crystal, space group, method, remark, reaction energy for loss of tellurium as a solid [eV per atom]
LaSbTe, Pnma, r2SCAN, the crystal is unstable, 1.31
ErAsTe, Pnma, r2SCAN, -, 0.37
LaBiTe, Pnma, r2SCAN, the crystal is unstable, 1.49